Computed values

With vdW-DF3-opt2, we obtain for Ca3MgTe4 (space group #221) a formation energy of -1.47 eV/atom.
With r2SCAN, we obtain for CdHg6S7 (space group #160) a formation energy of -0.31 eV/atom.
Calculations on HfO4Zn2 (space group #65) with MACE-MPA-0 (machine-learned potential) yield a formation energy of -2.40 eV/atom.
Calculations on ordered InZr0.5Ti0.5 (space group #99) with rev-vdW-DF2 yield a formation energy of -0.05 eV/atom.
Calculations on MgBiSbF12 (space group P1) with r2SCAN+rVV10 yield a formation energy of -2.60 eV/atom.
Calculations on BaSr3Cd2Sb4 (space group Cm) with SCAN (remark: doubtful: it includes the strain energy of another functional's geometry) yield a formation energy of -0.95 eV/atom.
Calculations on tin triphosphide (space group #166) with PBEsol yield a formation energy of -0.06 eV/atom.
Calculations on LaZnAl (space group C2/m) with r2SCAN yield a formation energy of -0.39 eV/atom.
Calculations on InNbTa (space group #107) with WC (remark: doubtful: it includes the strain energy of another functional's geometry) yield a formation energy of 0.08 eV/atom.
Calculations on CuIrSrZn (space group #160) with r2SCAN yield a formation energy of -0.25 eV/atom.
Calculations on Sc3Zr (space group #187) with r2SCAN-L yield a formation energy of 0.00 eV/atom.
Calculations on AlInO2 (space group I4mm) with r2SCAN yield a formation energy of -2.08 eV/atom.
With HSE06, we obtain for AsSc2Te (space group #160) (remark: doubtful: it includes the strain energy of another functional's geometry) a formation energy of -1.48 eV/atom.
Calculations on AuCaSb (space group #186) with LDA (remark: doubtful: it includes the strain energy of another functional's geometry) yield a formation energy of -0.89 eV/atom.
With PET-MAD-S 1.6 (machine-learned potential), we obtain for CsRbMg2P2 (space group P4mm) a formation energy of -0.79 eV/atom.
With rev-vdW-DF2, we obtain for MoW3Te8 (space group P-6m2) a formation energy of -0.06 eV/atom.